Calculated properties

formula, system, method, remark, base-10 logarithm of the unimolecular rate constant from the adsorbed state in s⁻¹ at 250 °C
OH-terminated amorphous HfO₂ (6.7 OH nm⁻²), "reaction [C2H5O]* + Hf(MeCp)2Me(OMe) → Me* + [C2H5O]Hf(MeCp)2(OMe) (Hf(MeCp)2Me(OMe) = methoxo(methyl)bis(methylcyclopentadienyl)hafnium) at a full inhibitor layer of ethanol (bound by EtOH + OH* → C2H5O* + H2O; 5.9 per nm²), 1.19 nm² cell, gas at 10 Pa", transition-state theory on optB88-vdW//r²SCAN+rVV10, not checked against measurements; a higher saddle may lie on the way; one patch of a glass that a learned potential made; with estimated vibrations, -23.9